Simulation summary

[rev-vdW-DF2] bare Pd(111), ordered monolayer of the amine C10H6F17N (R-NH2 → RNH2*, R = 1H,1H,2H,2H-perfluorodecyl), 2.54 molecules per nm², 1 per cell (remark: r2SCAN+rVV10's magnetism here may be an artefact): number of gauche dihedrals in the tail chains = 0 per cell, average number of bonds to the surface = 1 per molecule, adsorbate–surface N–Pd bond length = 2.14 Å
[rev-vdW-DF2] clean rutile GeO₂ (110) surface, ordered monolayer of the phosphonic acid C4H11O3P (R-PO(OH)2 → RPO3H* + H*, R = butyl, H* on a surface anion), 2.8 × 10¹⁴ molecules/cm², 1 per cell (remark: sensitive to the slab's thickness): number of gauche dihedrals in the tail chains = 0 per cell, average number of bonds to the surface = 2 per molecule, mean bond length between adsorbate O and surface Ge = 1.98 Å
[rev-vdW-DF2] bare Au(111), ordered monolayer of the carboxylic acid C12H24O3 (R-COOH → RCOO* + ½ H2, R = 11-hydroxyundecyl), 3.92 molecules per nm², 2 per cell (remark: without the herringbone reconstruction): number of gauche dihedrals in the tail chains = 0 per cell, average number of bonds to the surface = 2 per molecule, mean bond length between adsorbate O and surface Au = 2.25 Å
[rev-vdW-DF2] clean Ni(111), ordered monolayer of the amine C12H27N (R-NH2 → RNH2*, R = dodecyl), 4.81 × 10¹⁴ molecules/cm², 1 per cell: number of gauche dihedrals in the tail chains = 0 per cell, average number of bonds to the surface = 1 per molecule, adsorbate–surface N–Ni bond length = 2.05 Å
[rev-vdW-DF2] clean Pt(111), ordered monolayer of the phosphonic acid C11H25O3P (R-PO(OH)2 → RPO3H* + ½ H2, R = undecyl), 3.75 × 10¹⁴ molecules/cm², 1 per cell: number of gauche dihedrals in the tail chains = 0 per cell, average number of bonds to the surface = 2 per molecule, mean bond length between adsorbate O and surface Pt = 2.17 Å
[rev-vdW-DF2] unpassivated (001) face of β-Mo₂N, ordered monolayer of the thiol C8H18S (R-SH → RS* + ½ H2, R = octyl), 3.69 × 10¹⁴ molecules/cm², 2 per cell (remark: r2SCAN+rVV10's magnetism here may be an artefact): number of gauche dihedrals in the tail chains = 0 per cell, average number of bonds to the surface = 3 per molecule, mean bond length between adsorbate S and surface Mo = 2.56 Å
[rev-vdW-DF2] uncoated θ-TaN(0001) whose outermost layer is Ta, ordered monolayer of the amine C10H6F17N (R-NH2 → RNH2*, R = 1H,1H,2H,2H-perfluorodecyl), 3.36 × 10¹⁴ molecules/cm², 1 per cell: number of gauche dihedrals in the tail chains = 0 per cell, average number of bonds to the surface = 1 per molecule, adsorbate–surface N–Ta bond length = 2.34 Å
[rev-vdW-DF2] pristine (110) face of NiAl, ordered monolayer of the phosphonic acid C11H26NO3P (R-PO(OH)2 → RPO3H* + ½ H2, R = 11-aminoundecyl), 4.33 × 10¹⁴ molecules/cm², 1 per cell: number of gauche dihedrals in the tail chains = 0 per cell, average number of bonds to the surface = 2 per molecule, mean bond length between adsorbate O and surface Al = 1.90 Å
[rev-vdW-DF2] bare Rh(111), ordered monolayer of the phosphonic acid C8H19O3P (R-PO(OH)2 → RPO3* + H2, R = octyl), 3.22 molecules per nm², 1 per cell: number of gauche dihedrals in the tail chains = 0 per cell, average number of bonds to the surface = 3 per molecule, mean bond length between adsorbate O and surface Rh = 2.04 Å
[rev-vdW-DF2] bare Ti(0001), ordered monolayer of the carboxylic acid C11H5F17O2 (R-COOH → RCOO* + ½ H2, R = 1H,1H,2H,2H-perfluorodecyl), 2.69 molecules per nm², 1 per cell (remark: r2SCAN+rVV10's magnetism here may be an artefact; a carboxylate has bent over, and binds through its carbon too; without spin, though the layer may be magnetic): number of gauche dihedrals in the tail chains = 1 per cell, average number of bonds to the surface = 9 per molecule, mean bond length between adsorbate O and surface Ti = 2.10 Å, mean bond length between adsorbate C and surface Ti = 2.41 Å
[rev-vdW-DF2] bare tetragonal SrTiO3(001), TiO2-ended, ordered monolayer of the phosphonic acid C4H11O3P (R-PO(OH)2 → RPO3H* + H*, R = butyl, H* on a surface anion), 4.95 × 10¹⁴ molecules/cm², 3 per cell (remark: a proton has passed between the heads, so the equation gives their average form): number of gauche dihedrals in the tail chains = 0 per cell, average number of bonds to the surface = 1.33 per molecule, mean bond length between adsorbate O and surface Ti = 1.98 Å
[rev-vdW-DF2] pristine (100) face of TiC, ordered monolayer of the thiol C18H38S (R-SH → RS* + ½ H2, R = octadecyl), 4.29 × 10¹⁴ molecules/cm², 2 per cell: number of gauche dihedrals in the tail chains = 0 per cell, average number of bonds to the surface = 3 per molecule, mean bond length between adsorbate S and surface C = 1.82 Å, mean bond length between adsorbate S and surface Ti = 2.56 Å
[rev-vdW-DF2] clean Re(0001), ordered monolayer of the carboxylic acid C19H38O2 (R-COOH → RCOO* + ½ H2, R = octadecyl), 5.08 × 10¹⁴ molecules/cm², 1 per cell: number of gauche dihedrals in the tail chains = 0 per cell, average number of bonds to the surface = 2 per molecule, mean bond length between adsorbate O and surface Re = 2.14 Å
[rev-vdW-DF2] unpassivated (010) face of β-Ga₂O₃, ordered monolayer of the amine C4H11N (R-NH2 → RNH2*, R = butyl), 4.37 × 10¹⁴ molecules/cm², 3 per cell (remark: includes a rearrangement of the surface): number of gauche dihedrals in the tail chains = 0 per cell, average number of bonds to the surface = 1 per molecule, mean bond length between adsorbate N and surface Ga = 2.03 Å
[rev-vdW-DF2] clean Cu(110), ordered monolayer of the phosphonic acid C12H27O3P (R-PO(OH)2 → RPO3H* + ½ H2, R = dodecyl), 3.72 × 10¹⁴ molecules/cm², 1 per cell: number of gauche dihedrals in the tail chains = 0 per cell, average number of bonds to the surface = 3 per molecule, mean bond length between adsorbate O and surface Cu = 2.06 Å
[rev-vdW-DF2] bare hexagonal La2O3(0001), ordered monolayer of the amine C8H19N (R-NH2 → RNH2*, R = octyl), 3.74 molecules per nm², 2 per cell: number of gauche dihedrals in the tail chains = 0 per cell, average number of bonds to the surface = 1 per molecule, mean bond length between adsorbate N and surface La = 2.74 Å